Simulation summary

crystal	system	method	remark	core-level Ir 4f7/2 binding energy (from the Fermi level, calibrated to one measured line) [eV]	core-level Ir 4f7/2 binding-energy shift (relative to the substrate's own line) [eV]	initial-state part of the Ir 4f7/2 shift (relative to the substrate's own line) [eV]	final-state (screening) part of the Ir 4f7/2 shift (relative to the substrate's own line) [eV]
uncovered (111) face of iridium	surface Ir atom (bonded to 9 Ir, and to Cl of the adsorbate; 0.1 Å above the adsorbate-free surface's top heavy atom; one of 2 alike) beside intact adsorbed TiCl4, surface coverage 0.98 nm⁻²	r2SCAN ΔSCF on r2SCAN+rVV10 geometries	its lab check passed, but had no case like this	60.60	-0.21	-0.25	0.04